Calculated properties

Within HSE, TiIr (space group Cmmm, #65) (+1.5% biaxial strain in the (001) plane) is found to have a frequency of the lowest Γ-point optical mode (negative values denote imaginary frequencies) of 104.5 cm⁻¹.